{"formula": "amorphous InGaZnO4 quenched at 3 K/ps", "case": "Zn atom (neighbours O at 1.95, 2.01, 2.06, 2.09 and 2.13 Å; nearest metal Ga at 2.97 Å; 4.4 Å from the defect) at interstitial H (charge 0; as H on metal; nearest metals Zn at 1.7 Å, Ga at 2.1 Å, Zn at 2.8 Å, Ga at 3.2 Å and In at 3.4 Å)", "xc": "HSE06 on r²SCAN geometries", "remark": "a learned potential made the glass; the isotropic part lacks core polarization; this form is never the stable one in HSE06", "A_iso(⁶⁷Zn) [MHz]": -1.2, "⁶⁷Zn hyperfine coupling Axx (smallest-magnitude principal value) [MHz]": 0.1, "⁶⁷Zn HFC tensor principal value of intermediate magnitude [MHz]": -1.7, "largest-magnitude principal value of the ⁶⁷Zn hyperfine tensor [MHz]": -1.9}